Computed values

Formula & Case & Method & Remark & Result \\
\hline
(110)-oriented molybdenum with 3.6 × 10¹⁴ hydrogen atoms/cm² added to its bare surface & recoil ejection of H from the surface, kick along the outward normal to the H atom, which has 3 H-Mo bonds to the surface and is outermost, 0.84 nm² cell at 0 K, one trajectory after a recoil of 3.306 eV & r2SCAN molecular dynamics & - & magnetization integrated over the atomic spheres of the H at 2.19 fs 0.00 Bohr magnetons; magnetization integrated over the atomic spheres of the H at 4.71 fs 0.00 Bohr magnetons; magnetization integrated over the atomic spheres of the H at 7.39 fs 0.00 Bohr magnetons; magnetization integrated over the atomic spheres of the H at 11.99 fs 0.30 Bohr magnetons; magnetization integrated over the atomic spheres of the H at 18.72 fs 0.35 Bohr magnetons \\
HF-dosed clean amorphous HfO2, 10.0 HF/nm² & recoil ejection of H from the surface, kick along the outward normal to the H atom, which has 1 H-F bond to the surface and lies 2.12 Å below the highest atom, 1.19 nm² cell at 0 K, one trajectory after a recoil of 7.709 eV & r2SCAN molecular dynamics & a learned potential made the glass & magnetization integrated over the atomic spheres of the H at 1.42 fs 0.00 Bohr magnetons; magnetization integrated over the atomic spheres of the H at 2.96 fs 0.00 Bohr magnetons; magnetization integrated over the atomic spheres of the H at 4.82 fs 0.00 Bohr magnetons; magnetization integrated over the atomic spheres of the H at 7.19 fs 0.22 Bohr magnetons; magnetization integrated over the atomic spheres of the H at 11.53 fs 0.32 Bohr magnetons; magnetization integrated over the atomic spheres of the H at 18.55 fs 0.37 Bohr magnetons \\
Si(100)-(2×1), with one NH2 and one H on each dimer, and every NH2 on the same side of the row & recoil ejection of H from the surface, kick along the outward normal to the H atom, which has 1 H-Si bond to the surface and lies 0.89 Å below the highest atom, 1.18 nm² cell at 0 K, one trajectory after a recoil of 3.684 eV & r2SCAN molecular dynamics & - & magnetization integrated over the atomic spheres of the H at 2.14 fs 0.00 Bohr magnetons; magnetization integrated over the atomic spheres of the H at 4.89 fs 0.00 Bohr magnetons; magnetization integrated over the atomic spheres of the H at 8.94 fs 0.31 Bohr magnetons; magnetization integrated over the atomic spheres of the H at 14.64 fs 0.35 Bohr magnetons \\
GaAs(100)-(2×2), ending in As dimers with one H each & recoil ejection of H from the surface, kick along the outward normal to the H atom, which has 1 H-As bond to the surface and is outermost, 1.28 nm² cell at 0 K, one trajectory after a recoil of 3.245 eV & r2SCAN molecular dynamics & - & magnetization integrated over the atomic spheres of the H at 2.31 fs 0.00 Bohr magnetons; magnetization integrated over the atomic spheres of the H at 5.51 fs 0.25 Bohr magnetons; magnetization integrated over the atomic spheres of the H at 10.48 fs 0.34 Bohr magnetons; magnetization integrated over the atomic spheres of the H at 17.6 fs 0.37 Bohr magnetons \\